* Ti$_6$C$_2$N(100) in P4$_2$/mnm, d$_{slab}$ = 9.9 Å: PBEsol density of states within about 0.2 eV of the Fermi level 0.722 states/eV per atom
* intermetallic Au$_3$Ag(0001) in P6$_3$/mmc, d$_{slab}$ = 9.6 Å: MS0 (remark: doubtful) density of states within about 0.2 eV of the Fermi level 0.342 states/eV per atom
* ScHfAg in Pnma, (100) surface, 9.5 Å film: r²SCAN+D3(BJ)-ATM density of states within about 0.2 eV of the Fermi level 1.069 states/eV per atom
* intermetallic PdAu$_3$In$_3$Sn$_3$ in P3m1: PBEsol density of states within about 0.2 eV of the Fermi level 0.349 states/eV per atom, shear modulus (Hill average) 23.38 GPa, Young's modulus (Hill average) 64.22 GPa, elastic constant C11 109.5 GPa, elastic constant C12 78.19 GPa, elastic constant C13 59.17 GPa
* Y$_6$PSe$_3$S$_2$(010) in C2/m, d$_{slab}$ = 17.7 Å: HISS density of states within about 0.2 eV of the Fermi level 0.354 states/eV per atom
* intermetallic YTi$_2$Ir$_2$(100) in I4/mmm, d$_{slab}$ = 8.4 Å: r²SCAN+SOC density of states within about 0.2 eV of the Fermi level 1.153 states/eV per atom
* intermetallic MoPt(110) in Pmma, d$_{slab}$ = 5.8 Å: LDA density of states within about 0.2 eV of the Fermi level 1.269 states/eV per atom
* intermetallic ZrGa$_2$Al$_3$, (001) surface slab, about 12 Å thick, orientation given in the ordered crystal's axes, with indium in place of the outermost aluminum: N12 density of states within about 0.2 eV of the Fermi level 0.365 states/eV per atom